Simulation summary

Formula  Symmetry  System  Theory  Heat of formation [eV per atom]
YGe3N5  No. 5  -  r²SCAN  -0.5
Sc5C2  No. 166  -  r²SCAN  -0.5
MnVO3  No. 63  -  r2SCAN+U  -2.3
Sc2Ag3Sb3  No. 63  -  r2SCAN+rVV10  -0.5
La3As4  No. 2  -  r2SCAN+rVV10  -1.5
Y2O2(O2)  No. 12  -  r2SCANh  -3.2
Ba5CuC2O2  No. 6  -  r²SCAN  -1.1
CuSb  No. 129  non-spin-polarized  r2SCAN+rVV10  0.2
MnAlSi2  No. 63  -  r²SCAN  -0.1
AuSbO2  No. 9  -  r2SCAN+rVV10  -1.1
ZnBe5N4  No. 59  -  r²SCAN  -0.8
Li5NbO4  No. 11  non-spin-polarized  r²SCAN  -2.2
Cs2Se2O7  No. 15  -  r²SCAN  -1.2
NdFeTe3  C2/m  -  r2SCAN+rVV10  -0.9
AuGeSe3  P21/c  -  r2SCAN+rVV10  -0.2
Ag2Ti2O5  No. 12  non-spin-polarized  r²SCAN  -2.3
HfTaMoSe6  No. 149  -  r2SCAN+rVV10  -1.1
BeB9O13(OH)3  P1  -  r²SCAN  -2.3
Mn2InTiTe5  No. 143  -  r2SCAN+rVV10  -0.6
Ge2Sb4Se3  No. 164  -  r2SCAN+D4  -0.1
BiCu2InTe4  No. 6  -  r2SCAN+rVV10  -0.2
Ca2OSe  No. 129  -  r²SCAN  -2.7
SnB6Se8  No. 164  -  r2SCAN+rVV10  -0.2
Mo3Al4B2  No. 2  -  r²SCAN  -0.4